First-principles data

r2SCAN meta-GGA run on Zn2SnO4 (P4122) with Mo on 25% of the Sn sites (3.1×10²¹ cm⁻³), periodic array of neutral dopants, at the undoped r2SCAN lattice, no spin-orbit coupling (remark: not checked against measurements) finished: fraction of the conduction band edge state on molybdenum = 5.5 %, difference in conduction band edge energy between spin channels (minority minus majority) = 0.039 eV